First-principles data

1. trigonal InAlPAs (No. 156): PBE+D3(BJ) atomic volume 24 Å³/atom
2. orthorhombic BaSrZr2O6 (No. 25), biaxially strained by +0.75% in the (001) plane: r²SCAN calculated VBM–CBM gap 3.7 eV
3. tetragonal NbTaCo2 (No. 123): r2SCAN+rVV10 (remark: doubtful) DOS near EF (about ±0.2 eV) 0.348 states/eV per atom, spin polarisation near the Fermi level 29.69 %
4. tetragonal Ba3HfSn2O9 (No. 123), at p = 3 GPa: GGA-PBEsol me* 0.26 m_0